GGA-PBEsol predicts that Ag2LaAs2 in P-3m1, #164 has a formation energy of -0.57 eV atom⁻¹.

GGA-PBEsol predicts that SrTiF6 in R-3m, #166 has a lowest optical phonon frequency at Γ (imaginary shown as negative) of -30.23 cm⁻¹, a direction-averaged optical dielectric constant of 2.675, a polarization-averaged long-wavelength refractive index of 1.635 and a birefringence (n_e − n_o) of 0.044.

GGA-PBEsol gives YPdGe2 in R-3m a θ_D from elastic constants of 278.0 K.

rMS-RPBEl predicts that δ-WN ([1-100]–[11-20] shear strain: +3.6%) has a DOS within ~0.2 eV of E_F of 0.507 states/eV per atom, an average v_F of 7.210 10⁵ m/s, an energy relative to the unstrained structure of 10.14 meV per atom and a shear stress of 8.595 GPa.

OFR2 predicts that Sc2N in P63mc, #186 (+3.6% (11-20) biaxial strain) has a DOS within ~0.2 eV of E_F of 0.810 states/eV per atom, an energy relative to the unstrained structure of 26.96 meV per atom and a mean biaxial stress (tension positive) of 7.424 GPa.

PET-OMat-S (machine-learned potential) predicts that FeRu2Al in R-3m has an atomic volume of 13.3 Å^3/atom.

PET-MAD-S 1.6 (machine-learned potential) gives Hg3Se2Te in Imm2 a lowest optical phonon frequency at Γ (imaginary shown as negative) of 21.26 cm⁻¹.

HSE predicts that TiWPtAl5 in Pmm2 has a theoretical VBM–CBM gap of 0.00 eV.

GGA-PBEsol gives YNi4Si in Cmmm, #65 a DOS within ~0.2 eV of E_F of 0.609 states/eV per atom, a direction-averaged Drude plasma frequency of 4.446 eV and a ρ × λ (directional average) of 10.67 10⁻¹⁶ Ω m².

r2SCAN-L gives Ga3P2As in P3m1, #156 (biaxially strained by +3% in the (0001) plane, cell otherwise fixed) an energy relative to the unstrained structure of 24.41 meV per atom and a mean biaxial stress (tension positive) of 5.074 GPa.

PET-OMAD-S (machine-learned potential) predicts that In4Ga3As7 in R3m, #160 has a bulk modulus B_0 of 56 GPa.

rVV10 gives BClBrI in P21/m, #11 a formation energy of -0.74 eV atom⁻¹.